Calculated properties

According to r2SCAN, Sr4Al6O12Se (I-43m) has an electronic permittivity of 2.76, an ionic permittivity of 6.31, a refractive index of 1.66, a birefringence of 0.000, a reflectance below the gap of 0.062 and an electronic polarisability of 35.7 Å³ per formula unit.
At the r2SCAN level, orthorhombic Al5O3N3 (No. 25) shows an electronic permittivity of 3.36, an ionic permittivity of 3.34, a refractive index of 1.83, a birefringence of 0.058, a reflectance below the gap of 0.086 and an electronic polarisability of 13.0 Å³ per formula unit.
According to r2SCAN and r2SCAN+rVV10, monoclinic Ge4SiS6 (No. 9) has an electronic permittivity of 7.43, an ionic permittivity of 5.83, a refractive index of 2.73, a birefringence of 0.188, a reflectance below the gap of 0.215 and an electronic polarisability of 42.4 Å³ per formula unit.
At the r2SCAN and HSE06 level, monoclinic AgZn3C4O12 (No. 5) shows an electronic permittivity of 4.21, an ionic permittivity of 6.95, a refractive index of 2.05, a birefringence of 0.510, a reflectance below the gap of 0.119 and an electronic polarisability of 25.1 Å³ per formula unit.